Calculated properties

At the r2SCAN+rVV10 level, the band of the wag of NH2 bonded to two Hf (mixed with the twist of NH2 bonded to two Hf; 2 modes per cell) at the reacting site before the step N-H* + MoO2Cl2 → N-MoO2Cl* + HCl on aminated monoclinic-phase HfO₂(001) surface with 3.8 nm⁻² bridging NH₂ plus 3.8 nm⁻² bridging OH (1.1 nm² per periodic cell) (remark: not checked against measurements) shows an infrared intensity per cell for polarization perpendicular to the surface of 1.4 km/mol. At the r2SCAN+rVV10//rev-vdW-DF2 level, the reaction Ni(Me-amd)2* → Ni(CH3NC(CH3)NCH2)(Me-amd)* + H* on Ni/Si-terminated NiSi(111) precovered with 3.9 CH3 per nm² (1.54 nm² cell, Me-amd: N,N'-dimethylacetamidinate) (remark: the same calculation in rev-vdW-DF2 missed its lab check on clean surfaces' barriers; the layer rearranges into a higher form than its reference, and a lower one may exist) shows an activation energy from the adsorbed reactant of 0.85 eV, an energy of the activated complex relative to the reactant in the gas phase of -2.67 eV and a change in transition-state energy from the clean surface, with both energies relative to the gas of 1.19 eV. At the DD-r2SCAN level, a substitutional Li impurity at the Al site in corundum (aluminium oxide) (μ_tot(q = -1) = 1 μB, μ_tot(q = -2) = 0 μB) (remark: such values missed their lab check) shows an E(q = -1, R_eq of q = -2) − E(q = -1, R_eq of q = -1) of 1.55 eV, a Huang–Rhys factor S for relaxation in charge state -1 from the geometry of charge state -2 of 22, an accepting-mode phonon energy ħΩ for charge state -1, along the -1/-2 configuration coordinate of 62 meV, an E(q = -2, R_eq of q = -1) − E(q = -2, R_eq of q = -2) of 1.72 eV, a Huang–Rhys factor S for relaxation in charge state -2 from the geometry of charge state -1 of 24 and an accepting-mode phonon energy ħΩ for charge state -2, along the -1/-2 configuration coordinate of 66 meV. According to r2SCAN with half a core hole, an O atom (neighbours Zn at 1.97 Å (which has 4 O), Zn at 2.04 Å (4 O), In at 2.09 Å (5 O), In at 2.33 Å (6 O); 2.45 Å from the defect) at an O vacancy (charge 0; the missing O was bonded to 1 Ga and 3 Zn; nearest metals Ga at 1.4 Å, Zn at 1.7 Å, Zn at 1.8 Å, Zn at 2.5 Å and Zn at 3.5 Å) in non-crystalline In–Ga–Zn oxide with [In]:[Ga]:[Zn] = 1:3:6 (broadening = 1 eV, energy calibrated to expt. ZnO peak) (remark: such values missed their lab check; a learned potential made the glass) has an E_onset (O K-edge, σ = 0.25 Mb) of 531.36 eV, a spectral centroid E_c of the oxygen K-edge absorption in the range 528 to 548 eV of 538.53 eV, an O K-edge XAS peak position (1st of 3 peaks) of 533.2 eV, an O K-edge absorption peak energy (2nd of 3 peaks) of 538.6 eV and an O K-edge absorption peak energy (3rd of 3 peaks) of 541.2 eV. At the RPBE level, interstitial N at the coincidence interface of NiAl(110) with N-terminated wurtzite AlN(000-1) (Γ = 1/0.93 atoms/nm², 8:11 interface supercell, twisted by 12.4°, AlN lattice strained 3.7% and -2.7%) (remark: the same calculation in r2SCAN missed its lab check; an idealized interface, with no sites tried inside the AlN; on the faces it's nearly two separate defects; the conductor would break within itself first; includes a transfer of charge that parted faces wouldn't have) shows a Rice-Wang change in cleavage work per impurity atom (negative when embrittling), impurity left on the AlN side of the cleaved interface of -0.41 eV. At the ωB97X-D3(BJ) level, the transition state of the gas-phase protolysis Nb((CH3)3CN)(N(CH3)2)3 + H2O2 → Nb((CH3)3CN)(N(CH3)2)2(OOH) + HN(CH3)2 (on the singlet surface) shows a magnitude of ν_imag of 510 cm-1 and an overall charge on the first reactant's atoms by Hirshfeld (stockholder) partitioning of 0.17 e. According to HSE06 on r2SCAN geometries, an O atom (bonded to 1 Ga and 2 Zn; to 1 In, 1 Ga and 2 Zn without the defect; 3.56 Å from the defect) at an O vacancy holding one H (charge -1; as H on metal; the missing O was bonded to 2 In and 1 Zn; nearest metals In at 1.8 Å, In at 1.9 Å, Zn at 2.2 Å, Ga at 2.8 Å and Ga at 3.0 Å) in amorphous InGaZnO4 (remark: such values missed their lab check; a learned potential made the glass; the structure isn't a minimum in HSE06; it may ionize in a larger cell; metals trap two of the electrons, and in HSE06 such forms are almost never as stable as charge +1; the sign means little, as η is near 1) has a ¹⁷O C_Q of 3.50 MHz. At the rev-vdW-DF2 level, substitutional Ag on the Si site 4.6 Å below the Si/Ti-terminated C54-TiSi₂(131) surface (indices refer to a cell with a < b < c) (remark: this method missed its lab check on pure metals) shows an Ag-for-Si substitution energy vs. solid silver and silicon of 2.22 eV. At the HISS + transition-state theory with a kT/h prefactor level, three-coordinated Si defect (2 × Si, 1 × O neighbors) near the interface of Si(001) with HfO₂ (0.4 Å into the Si from interface 1, the upper (001) face of Si against HfO2, total charge 0, reaction: Si-H + HF → Si-F + H2) (remark: one path at one site in one model; not checked against measurements) shows a lg(k_f/s⁻¹), ZPE-corrected, at 125 °C of 4.3, a lg(k_f/s⁻¹), ZPE-corrected, at 400 °C of 8.0, a log10(k_reverse [s⁻¹]) at 125 °C, incl. ZPE of -10.8 and a log10(k_reverse [s⁻¹]) at 400 °C, incl. ZPE of -0.9. At the r2SCAN level, Zr on a lattice site in diamond (carbon) (μ_tot(q = +1) = 1 μB, μ_tot(q = 0) = 0 μB) (remark: this method missed its lab check) shows a transition level ε(+/0) measured from the VBM of 0.12 eV and a transition level ε(+/0) measured down from the CBM of 4.24 eV. At the r2SCAN with semicore states level, an O atom (bonded to 2 In and 2 Zn at 1.97 to 2.22 Å) in non-crystalline In–Ga–Zn oxide with [In]:[Ga]:[Zn] = 5:1:6 (undefected host, quenched structure no. 5) (remark: such values missed their lab check; a learned potential made the glass) shows a ¹⁷O C_Q of 2.98 MHz. According to rev-vdW-DF2, the band of the Hf-O stretch of O bonded to Hf and Ta (one mode per cell) at the reacting site after the step Ta-O-H* + HfCl4 → Ta-O-HfCl3* + HCl (earlier: TaCl5 binds at O-H and loses Cl as HCl, then H2O replaces the grafted group's Cl with OH, releasing HCl (four times)) on α-cristobalite SiO2(101) with 4.9 single silanols per nm² (1.6 nm² cell) (remark: not checked against measurements; the product may have lower forms) has an infrared intensity per cell for polarization perpendicular to the surface of 53 km/mol.